First-principles data

Crystal & Symmetry & Functional & Result & experiment \\
\hline
SnTe3Tl4 & I4/mcm & r2SCAN+rVV10 & volumetric mass density 8.63 g/cm^3; decomposition energy ΔE_d (compound minus competing phases) 5 meV atom⁻¹; cohesive energy 2.88 eV/atom & density = 8.53 g/cm³ (tetragonal, directly measured) \\
hcp Hf & P6_3/mmc & DFT (r2SCAN) & volumetric mass density 13.32 g/cm^3; decomposition energy ΔE_d (compound minus competing phases) 0 meV atom⁻¹; cohesive energy 6.43 eV/atom; density of states at the Fermi energy 0.62 per eV per atom & density = 13.3 g/cm³ (hcp, 298 K), cohesive energy = 619 kJ/mol (atomisation enthalpy) \\